Computed values

CrSe<sub>8</sub>V<sub>3</sub> (No. 166)
functional: r2SCAN+rVV10
V<sub>zz</sub>(Cr): -3.91 ×10²¹ V/m²
EFG asymmetry parameter η at the Cr site: 0.00
magnitude of the Cr quadrupole coupling constant: 14.2 MHz
highest ν<sub>NQR</sub>(Cr): 7.09 MHz
V<sub>zz</sub>(V): 3.76 ×10²¹ V/m²
EFG asymmetry parameter η at the V site: 0.71

Ti2CrCu (P4/mmm, #123)
functional: DFT-r2SCAN
wavelength of the reflectance dip: 500 nm
reflectance at the dip: 48 %